| compound | symmetry | system | method | remark | result |
|---|---|---|---|---|---|
| outward diffusion of F at the Si/Ti-terminated Ti5Si3(0001) surface | - | the most weakly bound atom of an adsorbed layer of 10.4 F atoms/nm² (5 per cell), with the others left on the surface, from its most stable site 2.15 to 4.3 Å deep to that up to 2.15 Å deep | r²SCAN+rVV10 + harmonic transition-state theory on rescaled rev-vdW-DF2 geometries and vibrations | not checked against measurements; the slab may have a lower magnetic state | log10 of the rate coefficient in 1/s at 200 °C 0.8; log10 of the rate coefficient in 1/s at 300 °C 2.9; log10 of the rate coefficient in 1/s at 400 °C 4.3 |
| RuAl (ruthenium monoaluminide) | Pm-3m | bound Br–vacancy pair, with the vacancy on the Ru site,, Br neighboring 8 Al and 6 Ru, vacancy creation included, reference states: Br2(g) for added Br, elemental ruthenium for removed Ru | r²SCAN+rVV10 on rescaled r²SCAN geometries | not checked against measurements | heat of solution without zero-point correction 3.36 eV; solution energy including r2SCAN zero-point energy 3.37 eV |
| amorphous form of In2O3 | - | hydroxyl's O at an O vacancy holding two H (charge +2) | HSE06 on r²SCAN geometries | such values missed their lab check; a learned potential made the glass | average magnitude of C_Q = e²qQ/h for ¹⁷O across 7 sites 5.33 MHz; smallest absolute ¹⁷O quadrupole coupling constant C_Q among 7 sites 4.75 MHz; upper end of the range of ¹⁷O C_Q magnitudes across 7 sites 5.87 MHz; spread (1 s.d.) in the absolute value of the nuclear quadrupole coupling constant C_Q of ¹⁷O among 7 sites 0.39 MHz |
| reaction Cu(hfac)(cod)* + O* → Cu(hfac)* + cyclo[CH(O)CH2CH2CHCHCH2CH2CH]* on Cu(111) | - | cod: 1,5-cyclooctadiene, hfac: hexafluoroacetylacetonate | rev-vdW-DF2 | this method missed its lab check; the saddle is only one stage's, and another may be higher; the barrier may be far too high, as the path may not begin at the reactant's lowest pose; DFT didn't follow the whole path | E_act vs. separately adsorbed reactants 1.18 eV |
| SiI2N(CH3)2 adsorbed on Si-terminated ZrSi2(021) (c < a < b) | - | - | RPBE//rev-vdW-DF2 | the same calculation in rev-vdW-DF2 missed its lab check; some starts fell apart, so it may be short-lived | ΔE_f (references: CH4(g), NH3(g), SiH4(g), HI(g), H2(g)) 0.82 eV |
| the reaction Ni(tmeda)Cl2* → NiCl2* + tmeda* on Ni(111) | - | tmeda: tetramethylethylenediamine | harmonic transition-state theory on RPBE//rev-vdW-DF2 | may be bound too weakly, as this method favours another spin; the barrier may be far too high, as the path may not begin at the reactant's lowest pose; it probably has a faster way to split; only an estimate, as no saddle converged | log10 of the rate constant of the forward reaction in s⁻¹ at 200 °C 7.5; log10 of the rate constant of the forward reaction in s⁻¹ at 300 °C 8.5; log10 of the rate constant of the forward reaction in s⁻¹ at 400 °C 9.2; log10 of the reverse rate constant in s⁻¹ at 300 °C, per site at unit coverages 9.7; log10 γ at 300 °C, γ = reaction probability per gas-surface collision -6.9 |
| Ge(111) with a full monolayer of H, one bound to each top Ge atom | - | Hf atom (in C6H18HfN3; bonded to 3 N, and to Ge of the surface) of the adsorbed product of the step Ge-H* + Hf(NMe2)4 → Ge-Hf(NMe2)3* + HNMe2, adsorbate coverage of 0.80 per nm² | r²SCAN ΔSCF on r²SCAN+rVV10 geometries | not checked against measurements; the product may have lower forms; less sure for a transition metal in a compound | initial-state contribution to the Hf 4f7/2 core-level shift relative to Hf bonded to 4 N in gaseous Hf(NMe2)4 1.48 eV |
| Ir(111)-(2×2)-O (fcc hollow, 1/4 ML) | - | band of the C-H stretch of CH bonded to two C and Ru (the lower in wavenumber of 2 such; one mode per cell) at the reacting site after the step Ru(EtCp)2 → C14H17Ru* + H* (Ru(EtCp)2 dissociates at a C-H bond of an ethyl's CH3), cell covering 1.0 square nanometres | rev-vdW-DF2 | such values missed their lab check in r2SCAN+rVV10; the product may have lower forms | ω_harm 3067 cm-1 |